Calculated properties

[r2SCAN with HSE06 band edges] Rh2O3(II)-type Al2O3, Be_Al (remark: further charges may be stable): no-phonon line energy for electron trapping by the defect in charge state 0 = 5.39 eV, reorganization energy for electron capture by the q = 0 defect = 1.50 eV, average vibrational quantum for electron capture by a centre of charge 0 = 78 meV, lower bound on the Huang–Rhys factor S for electron capture in charge state 0 = 19.3, classical nonradiative multiphonon (NMP) barrier for electron capture in charge state 0 = 2.51 eV, emission peak energy for radiative electron capture in charge state 0 = 3.88 eV
[r2SCAN with HSE06 band edges] Al4GeO8 in No. 12, Ga_Ge (remark: further charges may be stable): no-phonon line energy for electron trapping by the defect in charge state 0 = 4.17 eV, reorganization energy for electron capture by the q = 0 defect = 1.36 eV, average vibrational quantum for electron capture by a centre of charge 0 = 74 meV, lower bound on the Huang–Rhys factor S for electron capture in charge state 0 = 18.5, classical nonradiative multiphonon (NMP) barrier for electron capture in charge state 0 = 1.44 eV, emission peak energy for radiative electron capture in charge state 0 = 2.80 eV
[r2SCAN with HSE06 band edges] Na3AsS3 in No. 198, Ge_As: no-phonon line energy for electron trapping by the defect in charge state 0 = 1.85 eV, reorganization energy for electron capture by the q = 0 defect = 0.92 eV, average vibrational quantum for electron capture by a centre of charge 0 = 33 meV, lower bound on the Huang–Rhys factor S for electron capture in charge state 0 = 27.9, classical nonradiative multiphonon (NMP) barrier for electron capture in charge state 0 = 0.24 eV, emission peak energy for radiative electron capture in charge state 0 = 0.94 eV
[r2SCAN+rVV10 with HSE06 band edges] GeAsSe in No. 52, I_Se (remark: further charges may be stable): zero-phonon line for hole capture in charge state -1 = 1.47 eV, relaxation energy for hole capture in charge state -1 = 0.29 eV, average vibrational quantum for hole capture by a center of charge -1 = 17 meV, lower bound to the Huang-Rhys S factor for hole capture at a centre in charge state -1 = 17.3, classical hole capture barrier from the configuration coordinate diagram (initial charge -1) = 1.23 eV, peak photon energy emitted if hole capture by the -1 charge state is radiative = 1.19 eV
[r2SCAN with HSE06 band edges] AgInW2O8 in No. 13, v_In: no-phonon line energy for electron trapping by the defect in charge state -2 = 2.17 eV, reorganization energy for electron capture by the q = -2 defect = 0.58 eV, average vibrational quantum for electron capture by a centre of charge -2 = 70 meV, lower bound on the Huang–Rhys factor S for electron capture in charge state -2 = 8.3, classical nonradiative multiphonon (NMP) barrier for electron capture in charge state -2 = 1.10 eV, emission peak energy for radiative electron capture in charge state -2 = 1.59 eV
[r2SCAN+rVV10 with HSE06 band edges] K2AgAs3Se6 in No. 14, F_Se, Wyckoff 4e, x = 0.09, y = 0.22, z = 0.06: no-phonon line energy for electron trapping by the defect in charge state 0 = 1.22 eV, reorganization energy for electron capture by the q = 0 defect = 0.80 eV, average vibrational quantum for electron capture by a centre of charge 0 = 10 meV, lower bound on the Huang–Rhys factor S for electron capture in charge state 0 = 79.4, classical nonradiative multiphonon (NMP) barrier for electron capture in charge state 0 = 0.06 eV
[r2SCAN with HSE06 band edges] Sc2TeO6 in P42/mnm, interstitial Sc: no-phonon line energy for electron trapping by the defect in charge state +2 = 2.26 eV, reorganization energy for electron capture by the q = +2 defect = 1.17 eV, emission peak energy for radiative electron capture in charge state +2 = 1.09 eV, emission linewidth at 300 K for electron capture by the +2 charge state = 0.70 eV
[r2SCAN with HSE06 band edges] baddeleyite-type NbON, v_Nb: zero-phonon line for hole capture in charge state +2 = 1.72 eV, relaxation energy for hole capture in charge state +2 = 1.36 eV, average vibrational quantum for hole capture by a center of charge +2 = 45 meV, classical hole capture barrier from the configuration coordinate diagram (initial charge +2) = 0.02 eV
[r2SCAN with HSE06 band edges] fluoborite (Mg3(BO3)F3), Cl_O: zero-phonon line for hole capture in charge state -1 = 5.26 eV, relaxation energy for hole capture in charge state -1 = 2.23 eV, average vibrational quantum for hole capture by a center of charge -1 = 100 meV, lower bound to the Huang-Rhys S factor for hole capture at a centre in charge state -1 = 22.2, classical hole capture barrier from the configuration coordinate diagram (initial charge -1) = 1.03 eV, peak photon energy emitted if hole capture by the -1 charge state is radiative = 3.03 eV
[r2SCAN with HSE06 band edges] Sr2MgWO6 in I4/m, Al on Mg's site (remark: further charges may be stable): zero-phonon line for hole capture in charge state 0 = 3.84 eV, relaxation energy for hole capture in charge state 0 = 0.90 eV, average vibrational quantum for hole capture by a center of charge 0 = 80 meV, lower bound to the Huang-Rhys S factor for hole capture at a centre in charge state 0 = 11.2, classical hole capture barrier from the configuration coordinate diagram (initial charge 0) = 2.39 eV, peak photon energy emitted if hole capture by the 0 charge state is radiative = 2.94 eV
[r2SCAN with HSE06 band edges] Mg4P6N12S in I-43m, interstitial Mg (remark: further charges may be stable): zero-phonon line for hole capture in charge state +1 = 4.60 eV, relaxation energy for hole capture in charge state +1 = 1.36 eV, average vibrational quantum for hole capture by a center of charge +1 = 50 meV, lower bound to the Huang-Rhys S factor for hole capture at a centre in charge state +1 = 27.4, classical hole capture barrier from the configuration coordinate diagram (initial charge +1) = 1.94 eV, peak photon energy emitted if hole capture by the +1 charge state is radiative = 3.24 eV
[r2SCAN with HSE06 band edges] γ-TeO2 in P212121, interstitial Li (remark: further charges may be stable): zero-phonon line for hole capture in charge state 0 = 3.33 eV, relaxation energy for hole capture in charge state 0 = 1.64 eV, average vibrational quantum for hole capture by a center of charge 0 = 46 meV, lower bound to the Huang-Rhys S factor for hole capture at a centre in charge state 0 = 36.0, classical hole capture barrier from the configuration coordinate diagram (initial charge 0) = 0.43 eV, peak photon energy emitted if hole capture by the 0 charge state is radiative = 1.69 eV